DD-r2SCAN run on monoclinic HfO2, Ta at the Hf position paired with N at the O position (Ta_Hf–N_O), at the O site with 3 Hf neighbors (average distance 2.08 Å), spin moment 0 μB in the +2 charge state and 1 μB in the +1 charge state (remark: one charge is never the lowest (negative U); a lower electronic state was found; the carrier changes its orbital on the way; one vibration describes it poorly; from an extrapolated curve; such barriers missed their lab check, and real ones can be far lower) finished: electron capture barrier E_b (classical, CCD, initial charge state q = +2) = 0.05 eV
HSE run on InGaZnO4 [P2/m, #10], F interstitial defect paired with Hf at the In position (F_i–Hf_In), ordered cation arrangement, at the In site with 6 O nearest neighbours, mean distance 2.19 Å, net magnetization 1 μB in charge state +1 and 0 μB in charge state 0, metastable structure in charge state +1 (remark: from an extrapolated curve; such barriers missed their lab check, and real ones can be far lower) finished: classical activation energy for hole capture at charge 0, from the CC diagram = 0.10 eV